First-principles data

[r2SCAN+rVV10] Mg2OsH4 (#63): density = 5.74 g/cm³, energy above competing phases = 3 meV/atom, cohesive energy = 3.43 eV/atom